DFT results

With r²SCAN+rVV10, we obtain for a rearranged form of fluorinated α-Al2O3(1-102), with terminal F and bridging F, after adsorbing 4.9 HF per nm² (1.22 nm² cell) (remark: a rebuilt layer, which a real surface needn't reach; from a provisional projection) a mean ICOHP of the intact back bonds to F, O before the modification (lifted surface Al bonded to 3 F of the added atoms) of -5.11 eV and a mean ICOHP of the intact back bonds to F, O after the modification (lifted surface Al bonded to 3 F of the added atoms) of -5.48 eV.